First-principles data

With r²SCAN+rVV10//rev-vdW-DF2, we obtain for the reaction MoO2Cl2* → MoOCl2* + O* on Mo(110) precovered with 7.1 NH per nm² (1.12 nm² cell) (remark: the same calculation in rev-vdW-DF2 missed its lab check on clean surfaces' barriers; the layer has a lower arrangement that the search missed; the layer rearranges into a higher form than its reference, and a lower one may exist; the search may have missed a lower arrangement of the layer) an ETS relative to the gas-phase reactant of -4.41 eV and a ΔΔE_TS (covered − clean, each vs. gas phase) of 0.81 eV. Calculations on the formation of CH2OH* and H* from CH3OH* on the Ru(0001) slab with EtCp preadsorbed at a surface density of 1.3 nm⁻² (1.59 nm² cell) with RPBE//rev-vdW-DF2 (remark: any barrier to entering the layer is left out) yield an ETS relative to the gas-phase reactant of 1.03 eV.